Calculated properties

We ran RPBE+D3 on InAl2GaO6 [R3] (remark: doubtful: it includes the strain energy of another functional's geometry) and found that its enthalpy of mixing ΔH_mix from the R3 end members InAl₃O₆ and InGa₃O₆ is 13.31 meV/atom. We ran LDA on the TiCu(11-20) surface [No. 187] (7.9 Å film) (remark: doubtful: it includes the strain energy of another functional's geometry) and found that its γ_surf is 2.09 J/m². We ran LDA on a two-dimensional structure of Ni₂Ga₂S₄BrCl₃ and found that its electronic density of states near the Fermi level (within about 0.4 eV) is 0.405 states/eV per atom and its largest local spin magnetic moment μ_spin is 0.000 Bohr magnetons. When the (001) facet of stannous fluoride (SnF₂) [No. 92] (10.6 Å film) is calculated with PBE, the γ_surf is 0.14 J/m². We ran LAK on the zinc-blende cadmium telluride(110) surface [No. 216] (9.4 Å film) (remark: doubtful: it includes the strain energy of another functional's geometry) and found that its γ_surf is 0.29 J/m². We ran PBE on the (111) surface of Zr [Fm-3m] (10.3 Å film) and found that its electronic density of states near the Fermi level (within about 0.2 eV) is 1.707 states/eV per atom. We ran PBE on the (11-20) surface of HfZrCN [R3m] (9.7 Å film) and found that its workfunction is 3.20 eV. We ran r2SCAN on the In₂Ga₂PAs₃(11-20) surface [No. 160] (6.1 Å film) (remark: doubtful: it includes the strain energy of another functional's geometry) and found that its γ_surf is 0.63 J/m². When the (110) surface of MnZn [Pm-3m] (10.4 Å film) is calculated with PBEsol, the magnetization M is 1.55 μ_B/atom. We ran PBE on the GaAlNAs(11-20) surface [No. 160] (7.1 Å film) and found that its theoretical electronic band gap is 0.77 eV. We ran WC on the (10-10) facet of zirconium nitride (ZrN) [No. 194] (8.2 Å film) (remark: doubtful: it includes the strain energy of another functional's geometry) and found that its γ_surf is 1.74 J/m². When C-type lutetium pyrosilicate is calculated with PBE, the ΔEf is -3.29 eV/atom.